1. trigonal LaSc2NO2 (P-3m1): GGA-PBEsol wavenumber of the lowest-lying optical phonon at the Brillouin zone centre (negative if imaginary) 128.8 cm^-1
2. VSe2H, neutral Se monovacancy (v(Se)) in a sheet, 48-atom host supercell: DFT-LDA ionization energy 5.7 eV
3. CaCuIn2 (Cmcm): HSE calculated band gap 0.0 eV
4. tetragonal CaRhSi (P4/nmm), (100) facet, thickness t = 10.2 Å: GGA-PBEsol specific surface energy 1.3 J m-2
5. monoclinic Ti2NbC (C2/m): HSE calculated band gap 0.0 eV
6. tetragonal ordered Mg0.8Zn0.2Cu (P4/mmm): HSE DOS near EF (about ±0.2 eV) 0.228 states/eV per atom
7. tetragonal NiAg2Cu4 (I4mm), (100) facet, thickness t = 4.1 Å: GGA-PBEsol magnetic moment 0.1 μ_B/atom
8. orthorhombic ordered K0.6Na0.4I (Immm), (100) facet, thickness t = 9.5 Å: PET-OMAD-S (machine-learned potential) specific surface energy 0.2 J m-2